Simulation summary

BaRhCu2 (space group R3m, #160), Rh_Cu^× (site 2 of 2), 32-site supercell; r2SCAN; mean outward shift of the defect site's first shell of neighbours 0.030 Å; largest shift of a host atom 0.073 Å
NbSnSe4 (space group C2/m, #12), 2D slab, 2-layer; r2SCAN; density of states within about 0.2 eV of the Fermi level 0.431 states/eV per atom
(110)-oriented MgLa2O4 surface (space group Cmce, #64), t_film = 10.0 Å; LAK (remark: doubtful: it includes the strain energy of another functional's geometry); surface energy 1.46 J/m²
Ba2NiTe4O10Cl2 (space group P-1, #2), V_O^× (site 1 of 5), 38-site supercell; DSH; theoretical widest gap near the Fermi level 4.252 eV; theoretical gap between filled and empty levels 4.252 eV; net spin moment of the cell 4 μB; largest spin moment on one atom 1.821 μB
NbNi2Sn, (110) thin film, approx. thickness 11 Å, Ge instead of the outermost Sn; BEEF-vdW; work function 4.75 eV
Ti3Ni3GeSi2, (10-10) thin film, thickness ≈ 10 Å, indices referred to the ordered cell, Pb substituted for the outermost Si; HISS; density of states within about 0.2 eV of the Fermi level 0.433 states/eV per atom
CdSnWO6 (space group P4_2nm, #102), V_O^× (4-fold site), 36-atom simulation cell, with respect to the elemental phases; PBEsol; defect formation energy 3.55 eV
AcZnAsO (space group P4/nmm, #129); MACE-MPA-0 (machine-learned potential); volume 20.2 Å³ per atom
Ta5W4Al (space group P4/mmm), (110) surface, 4.6 Å film; r2SCAN+SOC; work function 4.78 eV
LaNiO3 (space group Imma, #74), Li_i^×, 40-site supercell; PBEsol; density of states within about 0.4 eV of the Fermi level 0.363 states/eV per atom; net spin moment of the cell 0.000 μB; largest spin moment on one atom 0.000 μB
Mg2Cd4S4TeSe (space group Cm, #8); r2SCAN; density 4.339 g/cm³; mean distance to the nearest neighbour 2.515 Å; lattice constant a 7.316 Å; lattice constant b 12.62 Å; lattice constant c 7.314 Å; β of the conventional cell 109.2 °
ZrIBr (space group Cm, #8); PET-OMat-S+D3(BJ) (machine-learned potential); volume 28.6 Å³ per atom